Simulation summary

clean W(110), reaction Hf(OtBu)4 → C16H35HfO4* + H* (by C-H scission; Hf(OtBu)4 = tetrakis(tert-butoxo)hafnium) at a full inhibitor layer of butanethiol (bound by BuSH → C4H9* + S* + ½ H2; 2.7 per nm²), less one molecule per cell,, surface cell area 1.48 nm² | optB88-vdW//r2SCAN+rVV10 (remark: not checked against measurements) | TS energy relative to separated reactants -0.62 eV | reaction barrier from the adsorbed state 0.93 eV | E_TS(inhibited) − E_TS(uninhibited), each at its best site 1.73 eV | reaction energy from the separated reactants to the adsorbed products -1.58 eV
gas-phase dissociation SnMe3(acac)⁺ → SnMe3 + acac⁺ (rearranged), acac: acetylacetonato | ωB97M-V//ωB97X-D3(BJ) (remark: not checked against measurements) | dissociation energy at 0 K 4.08 eV
gas-phase dissociative ionization e⁻ + Hf(NEt2)3 → Hf(NEt2)2⁺ (rearranged) + NEt2 + 2 e⁻ | B2GP-PLYP-D3(BJ)//ωB97X-D3(BJ) (remark: not checked against measurements) | thermochemical threshold E_th(0 K) 9.09 eV
H2O adsorption complex on hydroxylated α-Al2O3(0001) (5.1 terminal OH/nm², 5.1 bridging OH/nm²), molecular adsorption, coverage 0.73 nm⁻² | r2SCAN+rVV10 | shortest hydrogen bond donated by surface O-H groups, H···O distance 1.56 Å | largest change in O–H bond distance upon adsorption 0.023 Å
conversion of cyclo[CH2CH2CH2CH2CH2CH2CHCH]* to cyclo[CH2CH2CH2CHCH2CH2CHCH]* + H* over PtSi(011) (Si-terminated, axes chosen so that b < a < c) | rev-vdW-DF2 (remark: not checked against measurements) | reaction energy for separately adsorbed reactants and products -0.22 eV
amorphous InGaZnO_x (In/Ga/Zn molar ratio 1/1/2), Zn atom (bonded to 4 O; 3.93 Å from the defect) at an O vacancy (charge 0; the missing O was bonded to 2 In and 2 Zn; nearest metals Zn at 1.7 Å, In at 1.7 Å, In at 2.3 Å, Zn at 3.0 Å and Ga at 3.5 Å) | LAK on r2SCAN geometries (remark: such values missed their lab check; a learned potential made the glass; the structure isn't a minimum in HSE06) | C_Q (e²qQ/h) of ⁶⁷Zn -5.4 MHz
silicon-I, Cu_Si defect, global-minimum configuration found for each charge state | HSE (remark: it may have changed its form) | change in defect formation energy at -1% strain under uniaxial stress along [110] for charge state -2, most favorable orientation, Fermi level at the VBM -222 meV
fluorine incorporated in place of oxygen in an amorphous In-Zn-O network (In-to-Zn ratio of 1 to 2), site-averaged | DD-PBE0 (remark: a learned potential made the glass; not checked against measurements) | reaction energy for filling the oxygen vacancy with ½F2 (charge state +2 → +1, Fermi level at the CBM, negative if favorable) -4.21 eV
wet-etch step in which aqueous OH⁻ cleaves Si(OH)F2-F at the Si-F bond, 1 M etchant, 3 more waters treated explicitly, associative channel | PBE0-D3(BJ)/SMD//B3LYP-D4 (remark: this method missed its lab check; the change with temperature is unreliable) | log10 k (Eyring, per bond, k in s⁻¹, 80 °C, 1 M etchant) 5.6
m-hafnium oxide, Sr_Hf defect, total magnetic moment 0 μB for q = 0 and 1 μB for q = -1, metastable configuration at q = 0 | r²SCAN (remark: one charge is never the lowest (negative U); the carrier changes its orbital on the way; from an extrapolated curve; such barriers missed their lab check, and real ones can be far lower) | ΔE_b for electron capture, q = 0 (classical, from potential energy curves along the configuration coordinate) 0.02 eV | ΔE_b for e⁻ capture (Marcus), initial charge state 0 0.00 eV
non-crystalline InGaZnO4 with 6.9 surface OH groups per square nanometer, reaction Ru(tmm)(CO)3 → Ru(tmm)(CO)2* + CO (Ru(tmm)(CO)3 = tricarbonyl(trimethylenemethane)ruthenium) at a full inhibitor layer of (dimethylamino)trimethylsilane (bound by SiMe3(NMe2) + H* → SiC3H9* + C2H7N; 3.4 per nm²), 1.16 nm² surface unit cell, gas-phase pressure of 10 Pa | transition-state theory on rev-vdW-DF2//r2SCAN+rVV10 (remark: not checked against measurements; a structure isn't fully relaxed; from a constrained structure, not a true saddle; one patch of a glass that a learned potential made; the slab has a lower form; with estimated vibrations) | log10 of the rate constant from the adsorbed state in s⁻¹ at 250 °C -24.7
BuOH adsorbed on amorphous SiO2 with 4.1 OH per nm², coverage 0.69 per nm², intact | RPBE-D3//r2SCAN+rVV10 (remark: the same calculation in r2SCAN+rVV10 missed its lab check; one small patch, and a learned potential made the glass; the surface is metastable, as it has a lower form) | adsorption energy (negative if bound) -1.10 eV
gaseous InF2(OH) | PBE0-D3(BJ) | minimum In-F distance from the central atom to a ligand 1.923 Å | d_max(In-F), center to ligand 1.935 Å | d(In-O), centre to ligand 1.956 Å | IAO atomic charge at the In centre 1.62 e | q(In) of the central atom from Bader analysis 1.99 e
neutral Nb atom interacting with a neutral Ir atom in vacuum, head-on approach along the lowest potential curve found, at the stated c.m. energy | scalar-relativistic LDA (remark: not checked against measurements) | minimum approach distance at an energy of 300 eV 0.945 Å | minimum approach distance at an energy of 1000 eV 0.718 Å | minimum approach distance at an energy of 3000 eV 0.527 Å
Ru(OH)* → RuO* + H* on the Al-terminated RuAl(100) surface | harmonic transition-state theory on r2SCAN+rVV10//rev-vdW-DF2 (remark: the same calculation in rev-vdW-DF2 missed its lab check on barriers) | log10 of the rate constant of the forward reaction in s⁻¹ at 200 °C 2.7 | log10 of the rate constant of the forward reaction in s⁻¹ at 300 °C 4.2 | log10 of the rate constant of the forward reaction in s⁻¹ at 400 °C 5.3 | base-10 logarithm of the per-site reverse rate constant in s⁻¹ at 300 °C and unit coverages 5.6
perovskite SrTiO3 with 4 Sr replaced by Ba in a supercell of 8 formula units, one quasi-random cell, (111) film at +2% biaxial strain, space group Cc, pseudocubic axes a ≤ b ≤ c, single domain at 0 K and fixed strain | r2SCAN+rVV10 with PBEsol's Born charges and ε∞ (remark: this method missed its lab check; for one orientation of the dopants; the cell is polar, so this may be a frozen ferroelectric's response; omits the quantum motion that keeps real SrTiO3 non-polar) | out-of-plane differential permittivity averaged over fields from −1 to +1 MV/cm 54.4 | out-of-plane induced polarization at 1 MV/cm (stiffer sense) 4.72 μC cm⁻² | out-of-plane energy storage density at 1 MV/cm (stiffer polarity) 2.37 J/cm³